A recoil event initiated on the molybdenum sublattice of MoS2 (2H polytype (6 S neighbours), 150-atom box at 0 K on the r2SCAN+rVV10 lattice, knock-on velocity parallel to [1 -0.71 -0.29 -0.73], 24° from head-on at a bonded neighbour, clearing the S atom 2.2 Å ahead by 1.0 Å, single 20.6 eV knock-on run) was studied in HSE06 on r2SCAN geometries (remark: not checked against measurements), where its max. PE over trajectory frames (perfect lattice taken as zero) equals 17.54 eV.
Within r2SCAN molecular dynamics, a recoil event initiated on the carbon sublattice of CSi (P63mc, No. 186) (4H phase, one MD run in a 192-atom cell at 0 K, primary knock-on atom at one of the nonequivalent lattice sites with 4 silicon neighbours, launched with 32.6 eV roughly 3° from [10-10] and 59° from head-on with a bonded atom, its line of flight missing the silicon atom 3.5 Å ahead by 0.7 Å) is found to have a potential energy relative to the perfect crystal at 24.41 fs of 20.03 eV, a potential energy relative to the perfect crystal at 36.66 fs of 26.20 eV, a potential energy relative to the perfect crystal at 53.38 fs of 25.71 eV, a potential energy relative to the perfect crystal at 82.24 fs of 23.52 eV, a potential energy relative to the perfect crystal at 120.58 fs of 20.75 eV and a potential energy relative to the perfect crystal at 181.03 fs of 19.81 eV.
Within r2SCAN molecular dynamics, a recoil event initiated on the sulfur sublattice of S2W (2H polytype, 3 W bonds, 150-atom cell, 0 K, lattice relaxed with r2SCAN+rVV10, recoil direction [0.7 0.3 -1 0.48], 31° from a bond, straight path passing 0.8 Å from the S atom 4.4 Å ahead, single trajectory, initial kinetic energy 56.3 eV) is found to have a potential energy relative to the perfect crystal at 442.96 fs of 28.12 eV, a potential energy relative to the perfect crystal at 663.37 fs of 23.34 eV and a potential energy relative to the perfect crystal at 996.73 fs of 17.82 eV.
A recoil event initiated on the arsenic sublattice of ordered In0.5Ga0.5As (CuAu-type ordered zinc blende, 2 Ga + 2 In nearest neighbours, 144-atom supercell, 0 K, PKA along [-1 0.89 0.53], 12° from the nearest bond, impact parameter 0.5 Å to the Ga atom 2.4 Å ahead along the path, single trajectory at E_PKA = 10.9 eV) was studied in RPBE on r2SCAN geometries (remark: not checked against measurements), where its max. PE over trajectory frames (perfect lattice taken as zero) equals 7.30 eV.
A recoil event initiated on the silicon sublattice of N2OSi2 (sinoite structure with axes ordered c < b < a, struck atom with 3 N and 1 O neighbours, 200-atom supercell at 0 K, kicked along [-1 0.3 -0.33], 23° from pointing at a bonded neighbour, on a path that misses the O atom 1.5 Å ahead by 0.6 Å, one trajectory after a 32.6 eV recoil) was studied in RPBE on r2SCAN geometries (remark: not checked against measurements), where its max. PE over trajectory frames (perfect lattice taken as zero) equals 24.49 eV.
Within r2SCAN molecular dynamics, a recoiling Te atom in Sb2Te3 (tetradymite structure, bonded to 3 Sb, 140-atom cell at 0 K, at r2SCAN+rVV10's lattice, kicked along [0.09 0.91 -1 0.08], 16° from pointing at a bonded neighbour, on a line that passes 0.8 Å from the Sb atom 2.9 Å ahead, one trajectory after a recoil of 17.2 eV) is found to have a potential energy relative to the perfect crystal at 80.04 fs of 7.13 eV, a potential energy relative to the perfect crystal at 117.18 fs of 8.76 eV, a potential energy relative to the perfect crystal at 177.42 fs of 8.10 eV, a potential energy relative to the perfect crystal at 265.59 fs of 9.55 eV, a potential energy relative to the perfect crystal at 393.09 fs of 7.69 eV and a potential energy relative to the perfect crystal at 588.09 fs of 6.34 eV.
Within r2SCAN molecular dynamics, a recoil event initiated on the gallium sublattice of GaN (P63mc, No. 186) (wurtzite, coordinated by 4 N, 192-atom supercell at 0 K, recoil direction about 3° from [0001] and 3° from the direction to a bonded neighbor, impact parameter 0.1 Å with the N atom 1.9 Å ahead, single trajectory at a recoil energy of 42.8 eV) is found to have a potential energy relative to the perfect crystal at 58.2 fs of 27.51 eV, a potential energy relative to the perfect crystal at 86.02 fs of 31.00 eV, a potential energy relative to the perfect crystal at 129.56 fs of 29.47 eV, a potential energy relative to the perfect crystal at 195.35 fs of 20.94 eV, a potential energy relative to the perfect crystal at 290.55 fs of 22.28 eV and a potential energy relative to the perfect crystal at 434.49 fs of 17.86 eV.